Calculated properties

ScV2N2Br in No. 187, +3% uniaxial strain along [1-100] | GGA-PBEsol | average volume per atom: 13 Å³/atom
TaSbS5 in No. 107 | r²SCAN | average volume per atom: 34 Å³/atom